Simulation summary

With revTPSS, we obtain for Cr6PdRh in Pm-3 (remark: doubtful: it includes the strain energy of another functional's geometry) an energy relative to the composition-weighted average of Cr3Rh and Cr3Pd in their Pm-3n forms of 0.801 meV atom⁻¹.